[SevenNet-0 (machine-learned potential)] Ru₂SrBaO₆ (Imm2) (remark: without LO-TO splitting): highest Γ-point phonon frequency = 518 cm-1
[SCAN] LuGaO3 (P63/mmc): directionally averaged hole effective mass (harmonic mean) = 1.178 mₑ
[vdW-DF-cx] MoSSe, sheet, under an in-plane biaxial strain of +1% (remark: doubtful): E_vac − E_CBM = 3.90 eV
[MACE-MPA-0 (machine-learned potential)] Ga3O4 (Fd-3m), +0.8% uniaxial strain along [001]: atomic volume = 11.3 Å^3/atom
[AM05] CaPt2 (Fd-3m), on the lattice of CaAl2: average DOS within approximately ±0.2 eV of the Fermi level = 0.703 states/eV per atom
[GW (G₀W₀@PBEsol)] cubic perovskite TiBaO₃: calculated minimum direct band gap = 3.269 eV [observed: band gap 3.41 eV (thermal gap from high-temperature equilibrium conductivity (above 600 C), conductivity minimum vs PO2)]
[DFT (r2SCAN)] rock-salt HgTe (Fm-3m), at 0.5 GPa: average DOS within approximately ±0.2 eV of the Fermi level = 0.567 states/eV per atom, mean Fermi velocity ⟨vF⟩ = 7.923 10⁵ m/s, enthalpy with the P3221 phase taken as zero = 95.26 meV/atom
[PET-OMAD-S (machine-learned potential)] Mg₃CdSe₂Te₂ (Pm): compression modulus = 41 GPa